titanium vanadium silicide (TiVSi₄) [C2/m, #12], (001)-oriented surface, t_film = 21.2 Å / r2SCAN / mean density of states in a window of roughly ±0.2 eV centred on EF: 0.389 states/eV per atom
ScZrTiNbC₄ [Imma, #74] / PBEsol / ΔEf: -0.74 eV atom⁻¹
intermetallic Pt₄NiGa (100) [Cmmm, #65], t_film = 7.8 Å / BLYP / net magnetization: 0.15 μ_B/atom
Ge4Sn3Si3C6 [Cm] / r2SCAN / calculated band-gap energy: 0.00 eV